Ca3Pd4Ge4 (I-43m, #217)
functional: DFT (r2SCAN)
small-sphere absorption in water over the 400–700 nm range: 23 μm²/μm³
small-sphere absorption in water over the 700–1350 nm range: 7.1 μm²/μm³

LaIrGe (P63/mmc)
functional: DFT (r2SCAN)
bulk resistivity times mean free path along the axis where the product is largest: 16.6 ×10⁻¹⁶ Ω m²